Computed values

Compound; Symmetry; Case; Method; Remark; ω_max(Γ) [cm-1]
Sr-Zn-Al compound Sr₂Zn₂Al; No. 71; -; DFT (LDA); without LO-TO splitting; 289
Ni2AuCd; P4/mmm; +0.5% uniaxial strain along [100]; DFT-PBEsol; without LO-TO splitting; 230
AlIn₂P₂Se₂; No. 12; -; MACE-MPA-0 (machine-learned potential); without LO-TO splitting; 278
Hf5ZrO6; P-6; -; DFT-PBEsol; without LO-TO splitting; 550
Mo-Cr compound Mo₃Cr₅; No. 123; -; DFT-PBEsol; without LO-TO splitting; 308
GeP₂Sr; No. 122; -; SevenNet-0+D3(BJ) (machine-learned potential); "doubtful: it relaxed to a cell whose proportions differ from the given one's by over 8%; without LO-TO splitting"; 327
HgIO₆Y; No. 149; on the lattice of AcHgO6I; DFT-r2SCAN; without LO-TO splitting; 627
PdNiAuIn; Pmmm; -3% biaxial strain in the (001) plane; DFT-r2SCAN; without LO-TO splitting; 218
HfZrBi; I4/mmm; -; PET-OMAD-S (machine-learned potential); without LO-TO splitting; 230
silver aluminium sulfide; No. 33; at 4 GPa; r2SCAN+D4; without LO-TO splitting; 495
BrCsO₆Ti; No. 149; -; DFT (LDA); without LO-TO splitting; 677
Mo₃Se₂Te₄; No. 156; -; rVV10; without LO-TO splitting; 312